| Compound | Symmetry | Case | Functional | Remark | Result |
|---|---|---|---|---|---|
| Cs2SnPbI6 | P4/m | - | HSE06+D3(BJ) | doubtful: it includes the strain energy of another functional's geometry | formation energy referenced to the P4/mbm phases of CsSnI3 and CsPbI3 -0.606 meV per atom |
| GaAl5N6 | P31m | (10-10) surface, 9.4 Å film | PET-MAD-S 1.6 (machine-learned potential) | - | surface energy per unit area 2.46 J m⁻² |